Computed values

DFT (r2SCAN) run on Rb₂Cd₂OSe₂ in C2/m finished: mean nearest-neighbor distance dNN(Cd) = 2.113 Å